We ran RPBE//r2SCAN+rVV10 on the etch step (*O)SiF3 + F(g) → *O• + SiF4(g) (F• breaking the last Si-O back bond, from the Si side; once the site has reacted with 2 HF) on α-cristobalite SiO2(101) at a surface fluorine density of 4.9 nm⁻² (A = 1.63 nm² per surface cell) (remark: not checked against measurements) and found that its adsorption energy before reaction (negative if bound) is 0.04 eV, its reaction energy (from the separated reactants to the separated products) is -1.38 eV, its reaction energy (from the separated reactants to the adsorbed products, before desorption) is -1.26 eV and its desorption energy of the gaseous product is -0.12 eV.